DFT results

unpassivated TiN(100) surface, reaction InMe2* → InMe* + Me* (further dissociation; following InMe3 → InMe2* + Me*; the grafted In is bonded to one N of the surface), periodic surface cell, 1.16 nm² by r²SCAN+rVV10 (remark: its electronic state is in doubt; the reference surface relaxed to a lower form) => TS bond length of the In–C bond that is cleaved 2.90 angstrom, lower bound on the imaginary mode frequency at the first-order saddle point 24 cm⁻¹